r2SCAN on r2SCAN+rVV10 geometries run on clean RuAl(110), N atom (in C11H22HfN3; bonded to 2 C and Hf; one of 2 alike) of reacted HfCp(NMe2)3 (split into C11H22HfN3 (on Al and Ru) and H (on Ru)), adsorbed at an areal density of 1.00/nm² (remark: other products may be lower; the hole is probably overscreened in this small cell) finished: QTAIM charge of N in the presence of the core hole, including the hole's charge = -1.19 e, Bader electrons gained by the adsorbate upon core-hole creation (overestimates the charge transfer) = 0.66